Computed values

r2SCAN meta-GGA gives a Zn atom (bonded to 4 O; 3.67 Å from the defect) at an O vacancy holding one H (charge +1; as H on metal; the missing O was bonded to 4 In; nearest metals In at 2.1 Å, In at 2.2 Å, In at 2.2 Å, In at 2.4 Å and Zn at 3.5 Å) in a-InZnO (In:Zn = 1:1) (remark: not checked against measurements; a learned potential made the glass; without the cell's charged background, about 0.2 eV higher per unit of positive charge; with the core hole its sign may differ) a Zn 1s XPS binding energy shift (initial-state approximation) referenced to the mean of all Zn sites in the defect-free film of -0.03 eV and a change in the atom's initial-state Zn 1s binding energy on introducing the defect of 0.01 eV.
r2SCAN meta-GGA gives a Zn atom (bonded to 4 O; 3.38 Å from the defect) at an O vacancy holding one H (charge -1; as H on metal; the missing O was bonded to 4 Zn; nearest metals Zn at 1.8 Å, Zn at 1.9 Å, Zn at 2.4 Å, Zn at 2.6 Å and Zn at 3.2 Å) in amorphous In-Zn oxide (In:Zn = 1:5) (remark: not checked against measurements; a learned potential made the glass; it may ionize in a larger cell; metals trap two of the electrons, and in HSE06 such forms are almost never as stable as charge +1; without the cell's charged background, about 0.2 eV higher per unit of positive charge; with the core hole its sign may differ) a Zn 1s XPS binding energy shift (initial-state approximation) referenced to the mean of all Zn sites in the defect-free film of 0.42 eV and a change in the atom's initial-state Zn 1s binding energy on introducing the defect of 0.01 eV.
r2SCAN meta-GGA gives a Zn atom (bonded to 4 O; 3.36 Å from the defect) at interstitial H (charge +1; as a hydroxyl; nearest metals Zn at 2.3 Å, Ga at 2.4 Å, Zn at 2.6 Å, Zn at 2.8 Å and Ga at 3.1 Å) in a-GaZnO (Ga:Zn = 2:1) (remark: not checked against measurements; a learned potential made the glass; without the cell's charged background, about 0.2 eV higher per unit of positive charge; with the core hole its sign may differ) a Zn 1s XPS binding energy shift (initial-state approximation) referenced to the mean of all Zn sites in the defect-free film of -0.22 eV and a change in the atom's initial-state Zn 1s binding energy on introducing the defect of 0.07 eV.
r2SCAN meta-GGA gives a Zn atom (bonded to 5 O; 3.94 Å from the defect) at interstitial H (charge -1; as a hydroxyl; nearest metals Ga at 2.3 Å, Zn at 2.4 Å, Zn at 2.5 Å, Ga at 2.6 Å and In at 2.8 Å) in amorphous InGaZnO_x (In/Ga/Zn molar ratio 1/1/2) (remark: not checked against measurements; a learned potential made the glass; metals trap two of the electrons, and in HSE06 such forms are almost never as stable as charge +1; includes a lasting rearrangement of the glass; without the cell's charged background, about 0.2 eV higher per unit of positive charge; with the core hole its sign may differ) a Zn 1s XPS binding energy shift (initial-state approximation) referenced to the mean of all Zn sites in the defect-free film of -0.21 eV and a change in the atom's initial-state Zn 1s binding energy on introducing the defect of -0.02 eV.
r2SCAN meta-GGA predicts that a Zn atom (bonded to 4 O; 3.95 Å from the defect) at interstitial H (charge -1; as H on metal; nearest metals In at 1.9 Å, In at 2.0 Å, Zn at 3.1 Å, Zn at 3.3 Å and Zn at 3.5 Å) in amorphous In-Ga-Zn oxide (In:Ga:Zn = 2:1:2) (remark: not checked against measurements; a learned potential made the glass; usually not the lowest form at this charge; includes a lasting rearrangement of the glass; without the cell's charged background, about 0.2 eV higher per unit of positive charge; with the core hole its sign may differ) has a Zn 1s XPS binding energy shift (initial-state approximation) referenced to the mean of all Zn sites in the defect-free film of -0.08 eV and a change in the atom's initial-state Zn 1s binding energy on introducing the defect of 0.17 eV.
r2SCAN meta-GGA gives a Zn atom (bonded to 4 O; 3.80 Å from the defect) at interstitial H (charge -1; as a hydroxyl; nearest metals Ga at 2.4 Å, Zn at 2.5 Å, In at 3.1 Å, Ga at 3.4 Å and Zn at 3.7 Å) in amorphous In-Ga-Zn oxide (In:Ga:Zn = 1:3:2) (remark: not checked against measurements; a learned potential made the glass; it may ionize in a larger cell; metals trap two of the electrons, and in HSE06 such forms are almost never as stable as charge +1; without the cell's charged background, about 0.2 eV higher per unit of positive charge; with the core hole its sign may differ) a Zn 1s XPS binding energy shift (initial-state approximation) referenced to the mean of all Zn sites in the defect-free film of -0.19 eV and a change in the atom's initial-state Zn 1s binding energy on introducing the defect of 0.19 eV.
r2SCAN meta-GGA gives a Zn atom (bonded to 4 O; to 5 O without the defect; 2.33 Å from the defect) at interstitial H (charge -1; as a hydroxyl; nearest metals Zn at 2.2 Å, Zn at 2.3 Å, Zn at 2.4 Å, Zn at 2.6 Å and In at 2.8 Å) in a-InZnO (In:Zn = 1:3) (remark: not checked against measurements; a learned potential made the glass; it may ionize in a larger cell; metals trap two of the electrons, and in HSE06 such forms are almost never as stable as charge +1; without the cell's charged background, about 0.2 eV higher per unit of positive charge; with the core hole its sign may differ) a Zn 1s XPS binding energy shift (initial-state approximation) referenced to the mean of all Zn sites in the defect-free film of 0.17 eV and a change in the atom's initial-state Zn 1s binding energy on introducing the defect of 0.34 eV.
r2SCAN meta-GGA gives a Zn atom (neighbours O at 1.89, 1.95, 2.01 and 2.04 Å; nearest metal In at 2.99 Å; 3.77 Å from the defect) at interstitial H (charge +1; as a hydroxyl; nearest metals Ga at 2.3 Å, In at 2.6 Å, Ga at 2.6 Å, Zn at 2.7 Å and Ga at 2.9 Å) in amorphous InGaZnO4 (remark: not checked against measurements; a learned potential made the glass; without the cell's charged background, about 0.2 eV higher per unit of positive charge; with the core hole its sign may differ) a Zn 1s XPS binding energy shift (initial-state approximation) referenced to the mean of all Zn sites in the defect-free film of -0.08 eV and a change in the atom's initial-state Zn 1s binding energy on introducing the defect of 0.36 eV.
r2SCAN meta-GGA predicts that a Zn atom (bonded to 4 O; 3.34 Å from the defect) at an O vacancy holding one H (charge -1; as H on metal; the missing O was bonded to 2 Ga and 1 Zn; nearest metals Zn at 1.6 Å, Ga at 1.8 Å, Zn at 3.0 Å, Ga at 3.2 Å and Zn at 3.3 Å) in amorphous Ga-Zn oxide (Ga:Zn = 1:2) (remark: not checked against measurements; a learned potential made the glass; metals trap two of the electrons, and in HSE06 such forms are almost never as stable as charge +1; without the cell's charged background, about 0.2 eV higher per unit of positive charge; with the core hole its sign may differ) has a Zn 1s XPS binding energy shift (initial-state approximation) referenced to the mean of all Zn sites in the defect-free film of 0.19 eV and a change in the atom's initial-state Zn 1s binding energy on introducing the defect of -0.10 eV.
r2SCAN meta-GGA gives a Zn atom (neighbours O at 1.93, 1.94 and 2.12 Å; H at 1.64 Å; nearest metal Zn at 2.90 Å; 1.64 Å from the defect) at an O vacancy holding one H (charge +1; as H on metal; the missing O was bonded to 4 Zn; nearest metals Zn at 2.1 Å, Zn at 2.3 Å, Zn at 2.4 Å, Zn at 2.6 Å and Zn at 3.3 Å) in amorphous InGaZnO_x (In/Ga/Zn molar ratio 1/1/4) (remark: not checked against measurements; a learned potential made the glass; includes a lasting rearrangement of the glass; without the cell's charged background, about 0.2 eV higher per unit of positive charge; with the core hole its sign may differ) a Zn 1s XPS binding energy shift (initial-state approximation) referenced to the mean of all Zn sites in the defect-free film of 0.69 eV and a change in the atom's initial-state Zn 1s binding energy on introducing the defect of 0.70 eV.
r2SCAN meta-GGA predicts that a Zn atom (bonded to 4 O; 2.37 Å from the defect) at interstitial H (charge +1; as a hydroxyl; nearest metals Zn at 2.4 Å, In at 2.4 Å, In at 2.7 Å, In at 2.8 Å and In at 3.0 Å) in amorphous InGaZnO_x (In/Ga/Zn molar ratio 4/2/3) (remark: not checked against measurements; a learned potential made the glass; without the cell's charged background, about 0.2 eV higher per unit of positive charge; with the core hole its sign may differ) has a Zn 1s XPS binding energy shift (initial-state approximation) referenced to the mean of all Zn sites in the defect-free film of 0.14 eV and a change in the atom's initial-state Zn 1s binding energy on introducing the defect of 0.15 eV.
r2SCAN meta-GGA gives a Zn atom (bonded to 4 O; 3.88 Å from the defect) at interstitial H (charge +1; as a hydroxyl; nearest metals Ga at 2.4 Å, Ga at 2.4 Å, Ga at 2.9 Å, Ga at 3.1 Å and Ga at 3.7 Å) in a-GaZnO (Ga:Zn = 1:1) (remark: not checked against measurements; a learned potential made the glass; without the cell's charged background, about 0.2 eV higher per unit of positive charge; with the core hole its sign may differ) a Zn 1s XPS binding energy shift (initial-state approximation) referenced to the mean of all Zn sites in the defect-free film of 0.24 eV and a change in the atom's initial-state Zn 1s binding energy on introducing the defect of 0.03 eV.